amorphous mixed oxide of indium, gallium and zinc in the atomic proportions 1:1:2, Ga atom (with a share of the trapped electrons; neighbours O at 1.87, 1.93 and 2.00 Å; nearest metal In at 2.74 Å; 2.22 Å from the defect) at an O vacancy holding one H (charge -1; as H on metal; the missing O was bonded to 1 In, 1 Ga and 2 Zn; nearest metals In at 2.0 Å, Zn at 2.0 Å, Zn at 2.1 Å, Ga at 2.2 Å and Zn at 3.4 Å) by r2SCAN (remark: not checked against measurements; a learned potential made the glass; metals trap two of the electrons, and in HSE06 such forms are almost never as stable as charge +1; without the cell's charged background, about 0.2 eV higher per unit of positive charge; with the core hole its sign may differ) → initial-state Ga 1s core-level binding energy shift relative to the Ga average in the defect-free film 0.46 eV, initial-state gallium 1s core-electron binding energy minus that of the same atom without the defect 0.04 eV
amorphous In-Ga oxide (In:Ga = 1:5), Ga atom (bonded to 4 O; to 5 O without the defect; 3.31 Å from the defect) at an O vacancy with two H 3.9 and 4.1 Å away (charge 0; as two H on metals; the missing O was bonded to 3 Ga; the metals nearest to the vacant site are Ga at 2.1 Å, Ga at 2.1 Å, Ga at 2.8 Å, Ga at 2.9 Å and Ga at 2.9 Å) by r2SCAN (remark: not checked against measurements; a learned potential made the glass; includes a lasting rearrangement of the glass; with the core hole its sign may differ) → initial-state Ga 1s core-level binding energy shift relative to the Ga average in the defect-free film -0.18 eV, initial-state gallium 1s core-electron binding energy minus that of the same atom without the defect 0.10 eV
amorphous In-Ga-Zn oxide (In:Ga:Zn = 2:1:2), Ga atom (bonded to 4 O; to 5 O without the defect; 2.32 Å from the defect) at an O vacancy holding one H (charge +1; as H on metal; the missing O was bonded to 1 Ga and 3 Zn; nearest metals Zn at 2.0 Å, Zn at 2.2 Å, Ga at 2.3 Å, Zn at 2.7 Å and Zn at 3.3 Å) by r2SCAN (remark: not checked against measurements; a learned potential made the glass; without the cell's charged background, about 0.2 eV higher per unit of positive charge; with the core hole its sign may differ) → initial-state Ga 1s core-level binding energy shift relative to the Ga average in the defect-free film 0.40 eV, initial-state gallium 1s core-electron binding energy minus that of the same atom without the defect 0.51 eV
amorphous In-Ga oxide (In:Ga = 1:1), Ga atom (neighbours O at 1.83, 1.85 and 1.89 Å; H at 1.65 Å; nearest metal Ga at 3.19 Å; 1.64 Å from the defect) at an O vacancy holding one H (charge +1; as H on metal; the missing O was bonded to 1 In and 2 Ga; nearest metals Ga at 1.6 Å, In at 2.2 Å, Ga at 2.8 Å, In at 3.4 Å and Ga at 3.6 Å) by r2SCAN (remark: not checked against measurements; a learned potential made the glass; includes a lasting rearrangement of the glass; without the cell's charged background, about 0.2 eV higher per unit of positive charge; with the core hole its sign may differ) → initial-state Ga 1s core-level binding energy shift relative to the Ga average in the defect-free film 0.71 eV, initial-state gallium 1s core-electron binding energy minus that of the same atom without the defect 0.77 eV